Crystal  Space group  System  Method  Remark  Energy of substitution [eV]
δ-WC  -  phosphorus replacing carbon, 1/18 substitution  DFT (PBEsol)  -  0.92
BiTaSe₄  P-6m2, no. 187  lead replacing bismuth, -1.5% biaxial strain in the (0001) plane, 1/4 doping  rev-vdW-DF2  doubtful: it includes the strain energy of another functional's geometry  0.02
Ge₂Si₃C₃Sn₂  P3m1, no. 156  phosphorus replacing carbon (site 1 of 3), 1/9 substitution  DFT (PBE)  doubtful: it includes the strain energy of another functional's geometry  -0.16
SnSb2Se2Te2  R3m  Bi substituting for Te (site 2 of 2), 1 in 8  rev-vdW-DF2  -  0.60
BaHfNi₄Al₆  P6/mmm, no. 191  cobalt replacing nickel (site 1 of 2), 1/12 substitution  PET-OMat-S (machine-learned potential)  -  0.65
demicheleite-(I) (BiSI)  -  lead replacing bismuth, 1/8 substitution  MACE-MPA-0+D3(BJ) (machine-learned potential)  -  0.06
SnPbS2  P4/mmm  Ga substituting for Pb, 1 in 8  r2SCAN meta-GGA  doubtful  0.99
SnGeSb2Te5  Cm  Cl substituting for Te (site 2 of 5), 1 in 20  DFT (PBE)  -  -1.02
ZnAl2O4  I41/amd  Ga substituting for Zn, 1 in 4  DFT (PBEsol)  -  1.71
Zr5Al2C3  R-3m  N substituting for C (site 1 of 2), 1 in 9  DFT (PBEsol)  doubtful: it relaxed to a cell whose proportions differ from the given one's by over 8%  -2.23
TiNbRu₄Al₂  P4/mmm, no. 123  mercury replacing aluminum (site 2 of 2), 1/8 substitution  DFT (PBE)  doubtful: it includes the strain energy of another functional's geometry  3.41
ordered Ge₀.₇₅Si₀.₂₅  P-6m2, no. 187  indium replacing silicon, 1/8 substitution  DFT (PBEsol)  -  0.71
CoPtNiAl₃  C2/m, no. 12  gold replacing platinum, 1/4 substitution  PET-OMat-S (machine-learned potential)  -  1.50
TiMoS₃Se  P3m1, no. 156  bismuth replacing titanium, 1/4 substitution  r²SCAN+rVV10  doubtful: it includes the strain energy of another functional's geometry  5.44
Se  P3121  I substituting for Se, 1 in 27  PBE+D3(BJ)  -  0.64
ordered Hf₀.₅Zr₀.₅C  R-3m, no. 166  boron replacing carbon, 1/14 substitution  MACE-MPA-0 (machine-learned potential)  -  1.37